Simulation summary

Q: What does r2SCAN give for the (1 0 0) surface of ordered CsCl0.75Br0.25 (I4/mmm) (3.5 Å thick)?
A: The electron affinity is 0.77 eV.

Q: What does PET-OMat-S (machine-learned potential) give for MoCoGa (I4mm)?
A: The volume is 13.4 Å³ per atom.

Q: What does r2SCAN give for the (1 0 0) surface of CaAuAl (P4/nmm) (19.3 Å thick)?
A: The surface energy is 0.99 J/m².

Task: estimate the PET-OMat-S (machine-learned potential) result for MnFe5Co2Ni2 (P4mm).
Answer: bulk modulus 119 GPa

Q: What does MACE-MPA-0 (machine-learned potential) give for ordered RhCoHgAl0.5Ga0.5 (P-4m2)?
A: The volume is 15.0 Å³ per atom.

Q: What does r2SCAN+rVV10 give for the (1 1 0) surface of RhCo4Al5 (P4/mmm) (8.1 Å thick)?
A: The density of states within about 0.2 eV of the Fermi level is 0.557 states/eV per atom.

Task: estimate the MACE-MPA-0 (machine-learned potential) result for a neutral missing silver atom (v(Ag)) (next to 2 Ag, 9 Al and 1 Cu) in Ag2CuAl4 (Imm2) (35 atoms per supercell, pure elements as reference).
Answer: defect formation energy 0.44 eV

Q: What does PBEsol give for the (1 1 0) surface of ordered CdSe0.5Te0.5 (I-42d) (8.9 Å thick)?
A: The electron affinity is 4.12 eV.

Q: What does r2SCAN+D3(BJ) give for LiTlCl4 (C2/m)?
A: The volume is 24.0 Å³ per atom.

Q: What does HSE12s give for NiRhF6 (R-3)?
A: The net moment is 0.38 μB per atom.

Q: What does SCAN give for SrHN (Cmcm)?
A: The calculated smallest direct gap is 1.590 eV.

Task: estimate the r2SCAN result for the (0 1 0) surface of Ti5TaN6 (C2/m) (13.5 Å thick).
Answer: density of states within about 0.2 eV of the Fermi level 0.415 states/eV per atom

Task: estimate the GAM result for a chromium substitutional on tin (Cr(Sn)) in A15 Ta3Sn (1 in every 8 substituted).
Answer: density of states within about 0.4 eV of the Fermi level 0.921 states/eV per atom

Q: What does PBEsol give for nickel trialuminide (Pnma)?
A: The energy of formation is -0.42 eV per atom.
Experimentally, it has a formation enthalpy of -150.7 kJ/mol (ε).

Q: What does AM05 give for a neutral indium-on-phosphorus antisite (In(P)) (site 1 of 7) in ordered In0.375Ga0.625P0.875As0.125 (Pmm2) (32-atom host supercell) (remark: doubtful)?
A: The net spin moment of the cell is 0.222 μB and the largest spin moment on one atom is 0.059 μB.

Task: estimate the LDA result for a phosphorus substitutional on oxygen (P(O)) (site 2 of 3) in Sr3Hf2O7 (Ccce) (1 in every 14 substituted).
Answer: calculated widest gap near the Fermi level 2.785 eV and calculated gap between filled and empty levels 0.000 eV

Q: What does r2SCAN give for an aluminum substitutional on silicon (Al(Si)) in Ba2PtSi (Amm2) (1 in every 8 substituted)?
A: The density of states within about 0.4 eV of the Fermi level is 0.603 states/eV per atom.

Task: estimate the PBEsol result for LaYSc2Cu4O8 (C2/m) (remark: doubtful: it relaxed to a cell whose proportions differ from the given one's by over 8%).
Answer: energy of mixing from YScCu2O4 and LaScCu2O4 in the P-3m1 structure 0.358 meV/atom and hole mass (harmonic mean over directions) 1.746 m_e

Task: estimate the r2SCAN result for P substituting for O (site 1 of 4) in Mg7ZnO8 (Pmmm) (1 in 16).
Answer: calculated widest gap near the Fermi level 2.094 eV and calculated gap between filled and empty levels 0.000 eV

Task: estimate the r2SCAN+D3(BJ)+SOC result for the (1 0 0) surface of Zr4RhGa (I422) (16.6 Å thick).
Answer: density of states within about 0.2 eV of the Fermi level 0.896 states/eV per atom

Q: What does LDA give for a cadmium substitutional on indium (Cd(In)) in L12 Ni3In (1 in every 8 substituted)?
A: The density of states within about 0.4 eV of the Fermi level is 1.309 states/eV per atom, the spin polarisation near the Fermi level is -16.99 %, the net spin moment of the cell is 4.05 μB and the largest spin moment on one atom is 0.185 μB.

Task: estimate the r2SCAN+D3(BJ)-ATM result for a sheet of ZrPt4S5Se5 (Cm) (1 layer) (remark: doubtful).
Answer: ionization potential 5.97 eV

Task: estimate the PBEsol result for a 2D sheet of CoAlCl6.
Answer: electron affinity 5.37 eV

Q: What does HSE06 give for the (11-20) surface of ZnAlPS (R3m) (5.7 Å film)?
A: The calculated smallest direct gap is 1.945 eV.